Calculated properties

crystal  symmetry  functional  result
PbBeGeO4  P63  r²SCAN  net magnetic moment μ 0.00 Bohr magnetons per atom
Hf3SiO8  P-43m  derived from HSE06, and from the Bethe-Salpeter equation (on r2SCAN's bands, from G0W0's gap), with any spin-orbit correction  lowest bright exciton energy (incl. any SOC shift) 5.84 eV